First-principles data

ZrRh2Pd in P4/mmm, No. 123 by r2SCAN -> electrons per atom (filled shells, Zr 4d) 2.9, band centre from the Fermi level (filled shells, Zr 4d) -2.91 eV, electrons per atom (filled shells, Rh 4d) 8.3, band centre from the Fermi level (filled shells, Rh 4d) -2.47 eV, electrons per atom (filled shells, Pd 4d) 9.1, band centre from the Fermi level (filled shells, Pd 4d) -3.51 eV
Ba2MgTe3O12 in R-3m, No. 166 by r2SCAN -> bulk modulus 85 GPa